{"compound": "LiNbO3-type zinc metagermanate", "system": "Co(Zn) defect, 1-in-8 replacement", "method": "r2SCAN meta-GGA", "substitution energy [eV]": 1.03}
{"compound": "Hg8STe7", "space_group": "#42", "system": "vanadium on the Hg site (site 2 of 4), 1-in-16 replacement", "method": "GGA-PBEsol", "substitution energy [eV]": 0.84}
{"compound": "Nb3B4", "space_group": "#12", "system": "C(B) defect (3-fold site), 1-in-20 replacement", "method": "MACE-MPA-0 (machine-learned potential)", "substitution energy [eV]": 1.98}
{"compound": "In2Ga5P7", "space_group": "Cm", "system": "Sn substituting for In (site 2 of 2), 1 in 4", "method": "r2SCAN+rVV10", "substitution energy [eV]": 1.59}
{"compound": "MgCd2S3", "space_group": "#156", "system": "Bi(S) defect (site 1 of 6), 1-in-18 replacement", "method": "PBEsol+D3(BJ)", "remark": "doubtful: it includes the strain energy of another functional's geometry", "substitution energy [eV]": 4.22}
{"compound": "3R-copper(I) aluminate", "system": "As(O) defect, 1-in-14 replacement", "method": "r2SCAN meta-GGA", "substitution energy [eV]": 8.92}
{"compound": "Ti6CoIn2", "space_group": "#189", "system": "Pb(In) defect, 1-in-6 replacement", "method": "SOGGA11", "substitution energy [eV]": -0.32}
{"compound": "stannite copper cadmium tin selenide", "system": "Pb(Cu) defect, 1-in-8 replacement", "method": "WC", "remark": "doubtful: it includes the strain energy of another functional's geometry", "substitution energy [eV]": 0.95}
{"compound": "ScZrF6", "space_group": "#225", "system": "Hf(Zr) defect, 1-in-4 replacement", "method": "r2SCAN meta-GGA", "remark": "doubtful", "substitution energy [eV]": -0.05}
{"compound": "chalcopyrite CuInS2", "space_group": "I-42d", "system": "Ge substituting for Cu, 1 in 8", "method": "PET-OMAD-S (machine-learned potential)", "substitution energy [eV]": 1.77}
{"compound": "LiBaP", "space_group": "P-6m2", "system": "Sr substituting for Ba, 1 in 8", "method": "optB88-vdW", "remark": "doubtful: it includes the strain energy of another functional's geometry", "substitution energy [eV]": 0.05}
{"compound": "Rb2CdFCl3", "space_group": "#71", "system": "Na(Rb) defect, 1-in-10 replacement", "method": "r2SCAN+rVV10+SOC", "remark": "doubtful: it includes the strain energy of another functional's geometry", "substitution energy [eV]": 0.83}